HfO2 (space group Pca21), Si on Hf's site next to interstitial O, charge +1, spin 1/2, about C1 symmetry by DD-PBE0 on HSE06 geometries (remark: the electron may be partly the host's own) → sum of Hf atomic spin populations 0.01 electrons, sum of O atomic spin populations 1.00 electrons, sum of Si atomic spin populations -0.01 electrons